* BN (boron nitride) (P-6m2), V_N⁰ defect (site 2 of 2), 36-atom cell, B-rich growth conditions: rev-vdW-DF2 defect formation energy 5.32 eV
* ordered InGa₀.₅Al₀.₅O₃ (R3), V_O⁰ defect (site 2 of 2), supercell size: 40 atoms, reference: pure elements: SevenNet-l3i5 (machine-learned potential) defect formation energy 4.79 eV